DFT results

TaRu3B [Pm-3m] by DFT (LDA) => near-Fermi-level density of states (DOS, window half-width ≈ 0.2 eV) 0.267 states/eV per atom